1. isolated ZnO(0001) slab of 6 cation planes built from the P6_3mc wurtzite phase, bare: r²SCAN+rVV10 (remark: not checked against measurements; the relaxation didn't fully converge; includes the effect of the field from its faces' net charge; it may have no barrier to the lower form; only metastable) surface excess stress per side of the slab, parallel to the 3.23 Å cell axis (negative if compressive) -7.36 N/m, excess stress per surface transverse to the 3.23 Å cell edge (positive values tensile) -7.33 N/m, magnitude of the excess stress σxy per face (x along the 3.23 Å cell edge) 0.01 N/m